DFT results

Task: estimate the r²SCAN result for PtNi$_{2}$CuAl$_{6}$ (space group P3m1, no. 156).
Answer: formation enthalpy -0.66 eV/atom

Q: What does SCAN give for PtPdGeSi (space group Pmn2$_{1}$, no. 31)?
A: The calculated band gap is 0.00 eV.

Task: estimate the GGA-PBE result for a P-for-S substitution (PS) (site 4 of 4) in CdZn$_{2}$S$_{2}$Se (space group Cm, no. 8) (8.33% P) (remark: doubtful: the moment doesn't fit the electron count, so bands are partly filled on this k-mesh).
Answer: total spin magnetic moment of the cell 0.600 μ_B and maximum spin magnetic moment on a single atom 0.113 μ_B

Task: estimate the PET-OMat-S (machine-learned potential) result for MoO3 (space group P4/nmm).
Answer: largest normal-mode wavenumber at the simulation cell's Brillouin-zone center 934.7 1/cm

Q: What does GGA-PBE give for a 2D sheet of WReSe$_{4}$ (space group P-1, no. 2) (1 layer)?
A: The work function is 4.74 eV.

Q: What does GGA-PBEsol give for RuIrZnSn (space group P4mm)?
A: The average volume per atom is 14.9 Å³ per atom.

Task: estimate the r²SCAN result for lonsdaleite germanium (remark: doubtful: so small a gap may close between the k-points).
Answer: calculated band gap 0.07 eV

Task: estimate the HSE06+D3(BJ) result for Cd$_{2}$PCl(11-20) (space group R3m, no. 160) (10.8 Å film).
Answer: calculated band gap 1.65 eV